Simulation summary

compound  system  theory  remark  Ga 2p3/2 binding energy (referenced to the vacuum level of the adsorbate-free surface, calibrated to one measured line) [eV]
bare GaN(10-10)  surface Ga atom (bonded to 3 N, and to O of the adsorbate; 0.1 Å below the adsorbate-free surface's top heavy atom; one of 2 alike) beside reacted H2O2 (split into HO2 (on Ga) and H (on N)), coverage 1.01 per nm²  PBEsol ΔSCF on r2SCAN+rVV10 geometries  its lab check passed, but had no case like this; its calibration, in a metal, may not carry over; other products may be lower  1121.85